Simulation summary

compound & case & method & remark & result \\
\hline
Ti-Al-Hf-O glass (cation ratio Ti:Al:Hf = 50:30:20) & - & r2SCAN+rVV10 & a learned potential made the glass & electronic dielectric constant 4.53; static dielectric constant 21.9 \\
SnO$_2$ glass & Li interstitial defect (Li$_{\mathrm{i}}$), site average, Fermi energy at the valence-band edge, relative to body-centred cubic lithium & r2SCAN & the same calculation in HSE06 failed its lab check; a learned potential made the glass & formation energy (charge +1) -4.39 eV \\